V4Zr3HfC6N2 (#6) was studied in r2SCAN+SOC (remark: doubtful: it includes the strain energy of another functional's geometry), where its alloy formation enthalpy from the R-3m parent compounds Hf2V2C3N and Zr2V2C3N equals 0.368 meV/atom.